DFT results

crystal  system  method  Wiberg bond order from Ru to oxo
[RuO4]⁻(aq)  tetrahedral, doublet  ωB97M-V/SMD//B3LYP-D4 with no outer waters  1.24